Task: estimate the r2SCAN+rVV10 result for the ligand transfer F* + HBr → Br* + HF, which hands Br to a top Li atom (originally bonded to 5 F) on LiF surface with (100) orientation (in-plane supercell area: 1.18 nm2).
Answer: d(Br–Li) of the new bond in the product 2.55 angstrom